First-principles data

crystal & system & theory & remark & zinc-67 quadrupolar coupling C_Q [MHz] \\
\hline
non-crystalline InGaZnO$_4$ & Zn atom (bonded to 4 O at 1.87 to 2.11 Å), defect-free, quenched sample 8 & HSE06 on r²SCAN geometries & such values missed their lab check; a learned potential made the glass; the sign means little, as η is near 1 & -25.7 \\